Task: estimate the hybrid DFT (HSE06) result for an O vacancy with added H near the interface of monoclinic HfO2(001) on amorphous SiO2 (0.6 Å into the amorphous SiO2 from interface 1) (remark: one site in one model; the passivant doesn't stay bonded at the defect).
Answer: net spin magnetic moment in charge state +3 0.00 Bohr magnetons, shortest bond length of the H atom, to O, charge state +3 1.001 Å and IAO charge of the H atom, charge state +3 0.41 e

Q: What does r2SCAN+rVV10 give for Pt(MeCp)Me3 adsorbed on hydroxylated bixbyite In2O3(111), with 3.4 bridging OH per nm² (non-dissociative adsorption, θ = 0.56 nm⁻²)?
A: The net atoms-in-molecules (Bader) charge on the adsorbate is 0.02 e and the adsorption-induced vacuum level shift is 0.17 eV.

Q: What does DLPNO-CCSD(T)/CBS//B3LYP-D4 plus ωB97M-V/SMD solvation give for Si-H bond breaking of SiH(CH3)2-H, modeling H-rich SiC or SiCO, by OH⁻ in aqueous medium (associative pathway, 3 additional explicit waters, etchant concentration 1 mol/L) (remark: this method missed its lab check; in ωB97M-V/SMD it lies below a neighboring minimum, so is no barrier from that side)?
A: The free energy of the third activated complex (H transfer) relative to the sum of the individual reactant free energies at 25 °C is 43.0 kJ mol⁻¹.

Task: estimate the harmonic transition-state theory on r2SCAN+rVV10//rev-vdW-DF2 result for the decomposition of SiCl4* to SiCl3* + Cl* over silicon-terminated tetragonal WSi2(112) with preadsorbed nitrogen (7.2 atoms/nm²) (1.24 nm² of surface per periodic cell) (remark: the same calculation in rev-vdW-DF2 missed its lab check on clean surfaces' barriers; the barrier may be too high, as the path starts above the reactants' lowest state; the saddle has no imaginary mode on a rigid slab; the surface itself rearranges; the layer rearranges into a higher form than its reference, and a lower one may exist).
Answer: common logarithm of the reaction probability per surface collision from the gas phase at 300 °C, layer blocking not included -12.5

Q: What does a mean-field microkinetic model on optB88-vdW//rev-vdW-DF2 (worse than guessing on published processes) give for thermal ALD of HfN on Hf/N-terminated HfN(100) from Hf(N(CH3)2)4, then N2H4 (doses: 10 Pa for 2 s then 100 Pa for 10 s, with 5 s purges) (remark: this model missed its lab check; the model lacks some of a nitride's states, so a lack of growth may be false; growth from the precursor alone may be false; the model has no sink for the precursor's carbon, so any that stays limits growth; saturation is unsure, as dense layers rebuild the surface; unlimited, CVD-like growth from an endless supply of gas, off the film's composition, with solid C favoured)?
A: The net Hf growth per cycle at 400 °C is 5.0 atoms/nm² and the net N growth per cycle at 400 °C is 6.7 atoms/nm².

Q: What does DD-PBE0 on HSE06 geometries give for Sc on Hf's site next to Ti on Hf's site in monoclinic HfO2 in P21/c (charge 0, spin 1/2, about C1 symmetry, nucleus: O with 3 Hf at 2.03 to 2.16 Å, 2.85 Å from the atom with the most spin) (remark: a lower, rearranged state exists)?
A: The a_iso(¹⁷O) is -5.31 MHz, the ¹⁷O anisotropic hfi parameter (A∥ − a)/2 is -6.71 MHz, the ¹⁷O quadrupole coupling constant is -1.06 MHz and the Voronoi spin population of the atom is 0.037 electrons.

Task: estimate the r2SCAN+rVV10 result for SiMe3Cl adsorbed on bare tetragonal W2N(001), of the β-Mo2N type (non-dissociative adsorption, θ = 0.68 nm⁻²) (remark: the surface is metastable, as it has a lower form; at best metastable, as a reacted form is lower in r2SCAN+rVV10).
Answer: shortest Cl-W bond length between adsorbate and surface 2.62 Å, largest change in Si-Cl bond length on adsorption 0.057 Å and largest change in C-H bond length on adsorption 0.017 Å

Q: What does transition-state theory on RPBE with PBEsol's prefactor give for a Ge adatom on W(211) (remark: the same calculation in r2SCAN+rVV10 missed its lab check on barriers)?
A: The Γ_hop per path in the second easiest direction at 25 °C is 5.6e-11 s⁻¹, the Γ_hop per path in the second easiest direction at 100 °C is 2e-06 s⁻¹, the Γ_hop per path in the second easiest direction at 250 °C is 0.32 s⁻¹ and the Γ_hop per path in the second easiest direction at 400 °C is 250 s⁻¹.

Task: estimate the DFT (r2SCAN) result for Si-site P complexed with H in the vicinity of the interface between SiO2 and basal-plane 4H-SiC (distance from interface 1 0.8 Å, within 4H-SiC, (0001) Si-face in contact with SiO2) (remark: one site in one model; its depth differs with its charge; the same calculation in HSE06 missed its lab check).
Answer: E(+1/0) − EV in terms of the 4H-SiC valence band edge 2.30 eV

Q: What does harmonic transition-state theory on rev-vdW-DF2 give for SiH2Cl2(a) → SiHCl2(a) + H(a) on Si-terminated TaSi2(10-12) predosed to a coverage of 6.5 I atoms/nm² (1.53 nm² of surface per periodic cell) (remark: this method missed its lab check on clean surfaces' barriers; the barrier may be too high, as the path starts above the reactants' lowest state; the layer rearranges into a higher form than its reference, and a lower one may exist; the search may have missed a lower arrangement of the layer)?
A: The common logarithm of the reaction probability per surface collision from the gas phase at 300 °C, layer blocking not included is -24.0.

Task: estimate the DD-PBE0 on HSE06 geometries result for a defect pair of chlorine substituting for oxygen and lanthanum substituting for zirconium in monoclinic zirconium dioxide in #14 (charge -1, spin 1/2, on the O site with 3 Zr at a mean 2.09 Å, about C1 symmetry, nucleus: O with 4 Zr at 2.13 to 2.30 Å, 3.76 Å from the atom with the most spin).
Answer: a_iso(¹⁷O) -0.63 MHz, ¹⁷O anisotropic hfi parameter (A∥ − a)/2 -2.22 MHz, ¹⁷O quadrupole coupling constant -0.47 MHz and Voronoi spin population of the atom 0.022 electrons

Task: estimate the DFT-PBEsol result for the band of the rock of CH3 bonded to N (mixed with the antisymmetric deformation of CH3 bonded to N; the highest in wavenumber of 3 such; 2 modes per cell) at the reacting site before the step N-Hf(NH2)(NMe2)2* + NH3 → N-Hf(NH2)2(NMe2)* + HNMe2 (earlier: Hf(NMe2)4 binds at N-H and loses NMe2 as HNMe2, then NH3 replaces the grafted group's NMe2 with NH2, releasing HNMe2) on β-Si3N4(0001) with 6.0 NH2 and 6.0 NH per nm² (1.5 nm² cell) (remark: such values missed their lab check in r2SCAN+rVV10).
Answer: harmonic freq. (intensity-weighted avg.) 1218 1/cm

Task: estimate the hybrid DFT (HSE06) result for an interstitial cobalt atom in alpha-aluminum oxide in #167 (charge +1, spin 1, about S6 symmetry, nucleus: Al with 6 O at 1.84 to 2.01 Å and 1 Co at 2.18 Å, 2.18 Å from the atom with the most spin, mean of 2 alike) (remark: the isotropic part lacks core polarization).
Answer: smallest-magnitude principal value of the ²⁷Al hyperfine tensor -16.0 MHz, ²⁷Al principal hyperfine constant Aii (middle in magnitude) -18.8 MHz and aluminum-27 A-tensor principal value with the largest magnitude -18.8 MHz

Q: What does PBE0-D3(BJ) on r2SCAN+rVV10 geometries give for one He atom in amorphous Si44O66 (SiOₓ, x = 1.5) (lowest-energy site in one cell, centered 3.02 Å from the nearest atom of the pristine glass, shortest contact He–O 3.03 Å) (remark: not checked against measurements; the glass is a bond-switching model)?
A: The ΔE_sol (free gas → dissolved state, negative if exothermic) is -0.05 eV.

Q: What does hybrid DFT (HSE06) give for a defect pair of boron substituting for aluminum and yttrium substituting for aluminum in wurtzite aluminum nitride (charge -1, spin 1/2, about Cs symmetry, nucleus: Al with 4 N at 1.88 to 1.92 Å and 1 B at 2.39 Å, 2.39 Å from the atom with the most spin, mean of 2 alike) (remark: the sign means little, as η is near 1)?
A: The ²⁷Al quadrupolar coupling constant is 1.93 MHz and the asymmetry parameter η is 0.94.

Q: What does LAK on r2SCAN geometries give for a Ga atom (neighbours O at 1.85 and 1.92 Å; H at 1.69 Å; nearest metal Zn at 3.21 Å; 1.69 Å from the defect) with the most spin in its sphere at an O vacancy holding one H (charge 0; as H on metal; the missing O was bonded to 2 Ga and 1 Zn; nearest metals Zn at 1.7 Å, Ga at 2.1 Å, Ga at 2.5 Å, Ga at 3.0 Å and Ga at 3.2 Å) in Ga-Zn-O in the amorphous phase (Ga:Zn at. ratio 2:1) (remark: not checked against measurements; a learned potential made the glass; it may ionize in a larger cell; the isotropic part lacks core polarization; this form is never the stable one in HSE06)?
A: The Ga-69 isotropic HFCC is 3086 MHz, the gallium-69 principal hyperfine value of least magnitude is 3013 MHz, the intermediate-magnitude principal component of the gallium-69 hyperfine interaction is 3017 MHz and the principal value of A(⁶⁹Ga) with the largest magnitude is 3227 MHz.

Q: What does hybrid DFT (HSE06) give for Rh on Ga's site in beta-Ga2O3 in C2/m (charge +2, spin 1, on the Ga site with 6 O at a mean 2.00 Å, about Cs symmetry, nucleus: Rh with 6 O at 1.91 to 2.01 Å, part of the defect and with the most spin) (remark: transition-metal guests' couplings missed their lab check; the orbital term is left out, and may be large)?
A: The smallest-magnitude principal value of the ¹⁰³Rh hyperfine tensor is 15.6 MHz, the middle-magnitude eigenvalue of the ¹⁰³Rh hyperfine tensor A is 45.2 MHz, the ¹⁰³Rh principal hyperfine coupling of largest magnitude is 46.7 MHz and the A_iso,cp(¹⁰³Rh) is 11.8 MHz.

Task: estimate the r2SCAN+rVV10//rev-vdW-DF2 result for Rh(100) with adsorbed CH3CH2CH2 (remark: the same calculation in rev-vdW-DF2 missed its lab check).
Answer: energy of formation from CH4(g) and H2(g) 1.38 eV

Task: estimate the harmonic transition-state theory on optB88-vdW//rev-vdW-DF2 result for the reaction MoH2Cp2* → MoHCp2* + H* on Mo(321) precovered with 10.8 NH per nm² (1.67 nm² of surface per periodic cell) (remark: the same calculation in rev-vdW-DF2 missed its lab check on clean surfaces' barriers; a pose with a barely broken bond is lower; an adsorbed state may be short-lived; no saddle, as the path falls straight to the products; may be too fast, as any rise to the separated fragments isn't counted).
Answer: log10(k1/s⁻¹), forward step, T = 200 °C 6.3, log10(k1/s⁻¹), forward step, T = 300 °C 7.1 and log10(k1/s⁻¹), forward step, T = 400 °C 7.7

Task: estimate the DFT (r2SCAN) result for PtAl2 (platinum dialuminide) in #225 (fluorite structure, [111] tension at a constant hydrostatic pressure of 8 GPa, other stress components relaxed, stress and strain relative to the hydrostatic state).
Answer: true stress at 1% tensile strain 1.39 GPa, true stress at 2.5% tensile strain 3.22 GPa, true stress at 5% tensile strain 6.44 GPa and true stress at 7.5% tensile strain 9.31 GPa

Q: What does PBE0-D3(BJ)/SMD//B3LYP-D4 give for aqueous-phase scission of the silicon–oxygen bond in Si(OH)2F-OSiH3 (a molecular model for SiO2) by HF (associative pathway, 4 additional explicit waters, etchant concentration 1 mol/L) (remark: this method missed its lab check; the change with temperature is unreliable)?
A: The log₁₀(k_TST/s⁻¹) per bond (80 °C, [etchant] = 1 M) is 5.1.

Q: What does rev-vdW-DF2//r2SCAN+rVV10 give for the etch step *TiF2 + HF(g) → *TiF2-F + H (on 1 F) (HF splitting its H-F bond; once the site has reacted with 2 HF) on bare TiO2 anatase (001) (simulation cell with a 1.28 nm² cross-section parallel to the surface) (remark: not checked against measurements; the surface is metastable, as it has a lower form)?
A: The ΔE_ads before reaction (negative if bound) is -0.67 eV.

Task: estimate the ωB97M-V//ωB97X-D3(BJ) result for the reactant complex of the gas-phase protolysis Ni(EtCp)2 + HCOOH → Ni(EtCp)(HCOO) + EtCpH (triplet; EtCpH: 1-ethylcyclopentadiene) (remark: not checked against measurements).
Answer: relative enthalpy ΔH at 298 K (isolated reactants taken as zero) -26.6 kJ mol⁻¹

Q: What does harmonic transition-state theory on optB88-vdW//rev-vdW-DF2 give for AlH(CH3)2* → AlH(CH3)* + CH3* on Al3Ti(110) with Al termination and a CH3CH(CH3)O precoverage of 3.6 per nm² (1.4 nm² of surface per periodic cell) (remark: the same calculation in rev-vdW-DF2 missed its lab check on clean surfaces' barriers; the layer rearranges into a higher form than its reference, and a lower one may exist; only an estimate, as no saddle converged; may be too fast, as any rise to the separated fragments isn't counted)?
A: The common logarithm of the rate constant of the back reaction in s⁻¹ per site, at 300 °C and unit coverages is 5.5.

Q: What does r2SCAN+rVV10 give for B_Mg + V_Mg co-doped rocksalt MgO (4 and 2 per 16 f.u.) (most favorable arrangement found, cell and ions relaxed, space group Cm (No. 8), referred to pseudo-cubic axes a ≤ b ≤ c) (remark: not checked against measurements; the rock-salt cell is partly reconstructed)?
A: The unit-cell dimension a is 4.189 Å, the b is 4.189 Å, the unit cell parameter c is 4.274 Å, the V/f.u. is 18.75 Å3 and the maximum deviation of the cell angles from 90° is 0.5 degrees.

Q: What does r2SCAN+rVV10 give for a substrate-free Hf0.5Zr0.5O2 film 6 cation layers thick, cut parallel to the (001) plane of the tetragonal P42/nmc crystal (indexing cell 3.6 × 3.6 × 5.2 Å, alternate-plane Hf/Zr order, substitution per face: 2 × (2 F for one O) per 26 Å²) (remark: not checked against measurements; it may have no barrier to the lower form; only metastable)?
A: The surface energy γ (mean of both faces, relative to the crystal and free HF and H2O at 0 K) is -0.88 J m⁻², the relative energy (references: monoclinic P21/c bulk, free HF and free H2O, 0 K) is -140.3 meV per cation and the relative energy (vs. this slab's lowest-energy structure found) is 110 meV per cation.

Q: What does r2SCAN ΔSCF on r2SCAN+rVV10 geometries give for a C atom (bonded to 2 F, and to N and Ti of the surface) of intact adsorbed CF2 on TiN(100) (clean surface) (0.86 nm⁻² coverage) (remark: its lab check passed, but had no case like this)?
A: The C 1s core-level binding energy relative to EF (calibrated against one experimental peak) is 288.11 eV.

Task: estimate the PBE0-D3(BJ)/SMD//B3LYP-D4 result for aqueous-phase scission of the aluminum–phosphorus bond in Al(OH)2(H2O)-PH2 (a molecular model for AlP) by HF (3 additional explicit waters, etchant concentration 1 mol/L, via initial coordination of the entering group to the metal) (remark: this method missed its lab check; includes the metal's uptake of water; the metal may hold too few waters).
Answer: Gibbs free energy of the reactant complex relative to the separated reactants at 25 °C -24.4 kJ mol⁻¹, relative Gibbs free energy of TS1 (Al-F bond forming and 3 H transfers, 25 °C, separated reactants set to zero) 17.2 kJ mol⁻¹, Gibbs free energy at 25 °C of intermediate Int1 (after the metal binds a new ligand other than water, before bond cleavage) referenced to the infinitely separated reactants -55.5 kJ mol⁻¹, relative Gibbs energy of TS2 (hydrogen transfer, 25 °C, separated reactants as zero) -20.9 kJ mol⁻¹, Gibbs free energy of the second intermediate (bond intact, new non-water ligand on the metal) relative to the separated reactants at 25 °C -88.7 kJ mol⁻¹ and G_rel of the product complex (25 °C, reference: infinitely separated reactants) -116.5 kJ mol⁻¹

Q: What does hybrid DFT (HSE06) give for a vacancy of Y in cubic Y2O3 in Ia-3 (on the Y site with 6 O neighbours at a mean 2.28 Å, net spin 1 μB at charge -2 and 0 μB at charge -3) (remark: one charge is never the lowest (negative U); the carrier changes its orbital on the way; such barriers missed their lab check, and real ones can be far lower)?
A: The classical e⁻ capture barrier (CCD curve crossing, q_initial = -2) is 1.43 eV and the Marcus barrier for electron capture in charge state -2 is 1.85 eV.

Task: estimate the PBEsol on r2SCAN geometries result for interstitial Os in Ti2AlN in P63/mmc (remark: not checked against measurements).
Answer: Os defect formation energy (reference: elemental bulk Os) 2.13 eV

Q: What does transition-state theory on r2SCAN+rVV10 with rev-vdW-DF2's prefactor give for a single Fe adatom on bare RuAl(110) (remark: this method missed its lab check on barriers; the program warned about an electronic state; the slab's magnetism may be an artefact)?
A: The adatom hop rate per path along the easy diffusion direction at 25 °C is 0.11 s⁻¹, the adatom hop rate per path along the easy diffusion direction at 100 °C is 55 s⁻¹, the adatom hop rate per path along the easy diffusion direction at 250 °C is 68000 s⁻¹ and the adatom hop rate per path along the easy diffusion direction at 400 °C is 3.5e+06 s⁻¹.

Q: What does HSE06 on r2SCAN geometries give for an O atom (bonded to 1 In, 1 Ga and 2 Zn; 3.31 Å from the defect) at an O vacancy holding one H (charge +1; as H on metal; the missing O was bonded to 4 Zn; nearest metals Zn at 1.8 Å, Zn at 2.1 Å, Zn at 2.7 Å, Zn at 2.8 Å and Ga at 3.5 Å) in amorphous indium gallium zinc oxide with an atomic ratio of In:Ga:Zn = 1:3:6 (remark: such values missed their lab check; a learned potential made the glass)?
A: The ¹⁷O quadrupolar coupling constant C_Q is -3.76 MHz.